- wurtzite AlN (P63mc), B on Al's site next to Sc on Al's site, charge +1, spin 1/2, about Cs symmetry, nucleus: N with 4 Al at 1.87 to 1.90 Å, 2.91 Å from the atom with the most spin, mean of 2 alike: r2SCAN on HSE06 geometries (remark: in a test radical the isotropic part was over 25% off the all-electron value) isotropic ¹⁴N hyperfine coupling a 4.39 MHz, axial ¹⁴N hyperfine coupling b (A∥ = a + 2b) 2.76 MHz